First-principles data

MnCoSb4 (space group P2/m) by DFT-PBEsol => net magnetic moment μ 0.31 μB per atom
SrCaCd4As4 (space group C2/m) by PET-OMAD-S (machine-learned potential) (remark: without LO-TO splitting) => highest Γ-point phonon frequency 190 cm^-1
BaSr2Zr3O9 (space group P4/mmm), with the lattice vectors of BaSr2Ti3O9 by DFT-PBEsol (remark: doubtful) => mh* (harmonic average over directions) 0.584 m_0
TiW (space group Pm-3m), (001) biaxial strain, ε = +1% by DFT-r2SCAN => lowest zone-centre optic mode frequency (negative when imaginary) 241.6 cm^-1
MoSeTe, atomically thin sheet by DFT-PBE => unit-cell parameter a 3.431 Å, avg. NN distance rNN 2.611 Å, distance between the outermost atomic planes 3.478 Å
BaCo2AsPO8 (space group R3), (0001) biaxial strain, ε = -1% by DFT-PBE => unit-cell parameter a 4.854 Å, lattice parameter c 24.79 Å, volumetric mass density 4.818 g/cc, avg. NN distance rNN 1.799 Å, minimum distance from Co to its nearest neighbors 2.054 Å, distance from Co to its farthest first-shell neighbor 2.113 Å
Pb3HfTi2O9 (space group Pm) by DFT-PBEsol => mean atomic volume 13.0 Å3/atom
Na2HCl (space group R-3m), (10-10) biaxial strain, ε = +0.5% by DFT-PBE => E_strained − E_unstrained 0.101 meV atom⁻¹, mean in-plane stress σ∥ (positive = tensile) 0.200 GPa